Simulation summary

With DD-PBE0 on HSE06 geometries, we obtain for Be on Si's site in 3C-SiC (space group F-43m) (3C polytype, charge -1, spin 1/2, about C3v symmetry, nucleus: Be with 3 C at 1.82 to 1.83 Å, part of the defect, 2.3 Å from the atom with the most spin) an isotropic hyperfine coupling constant for ⁹Be of 1.65 MHz, a ⁹Be dipolar HFC constant A_dip (A∥ = A_iso + 2A_dip) of -1.34 MHz, a C_Q(⁹Be) of 1.70 MHz and a net spin within the atom's Voronoi cell of 0.052 electrons.